Calculated properties

monoclinic zirconia, Hf-La pair (Hf_Zr–La_Zr), charge 0, spin 1/2, about C1 symmetry, nucleus: Zr with 7 O at 2.03 to 2.33 Å, 3.9 Å from the atom with the most spin / DD-PBE0 on HSE06 geometries (remark: a lower, rearranged state exists; the isotropic part is numerically unsure by about 3 MHz; the isotropic part lacks core polarization) / a_iso(⁹¹Zr): -4.67 MHz
HfZrO4 (HZO) in Pc, Sr-Ti pair (Sr_Hf–Ti_Hf), polar orthorhombic phase, Hf and Zr in alternate (001) planes, charge -1, spin 1/2, about C1 symmetry, nucleus: Zr with 7 O at 2.02 to 2.30 Å, 3.97 Å from the atom with the most spin / DD-PBE0 on HSE06 geometries (remark: this charge is never the stable one; the isotropic part is numerically unsure by about 3 MHz; the isotropic part lacks core polarization) / a_iso(⁹¹Zr): -18.8 MHz